| formula | space group | system | theory | result |
|---|---|---|---|---|
| Pt5NiGe3Si | Amm2 | [010]–[100] shear strain: +1.5% | PBE | density of states within about 0.2 eV of the Fermi level 0.404 states/eV per atom; energy relative to the unstrained cell 0.574 meV/atom; shear stress 0.788 GPa |
| B2 ZrRh | - | - | r2SCAN | bulk modulus 175 GPa |